DFT results

| compound | space group | case | method | calculated VBM–CBM gap [eV] |
|---|---|---|---|---|
| ordered In0.5Al0.5As0.5P0.5 | Pmm2, #25 | -2% uniaxial strain along [100] | PBE0@PBE | 2.16 |